Calculated properties

| compound | system | method | remark | energy required to remove the adatom from the surface to vacuum as a free atom [eV] |
|---|---|---|---|---|
| adsorbed Ti monomer on fully H-capped Si(111) (one H per topmost Si) | including any reaction with the surface | r2SCAN+rVV10 | this method missed its lab check; it reacts with the surface, and a lower structure may well be missing | 2.43 |
| single Al adatom on α-cristobalite SiO2(101) with 4.9 F per nm² | unreacted with the surface | PBEsol | the same calculation in r2SCAN+rVV10 missed its lab check | 0.16 |
| lone Ta adatom on TiN(111) with a complete NH adlayer where the next N atoms would sit | including any reaction with the surface | PBEsol | the same calculation in r2SCAN+rVV10 missed its lab check; it reacts with the surface, and a lower structure may well be missing; an idealized termination | 8.81 |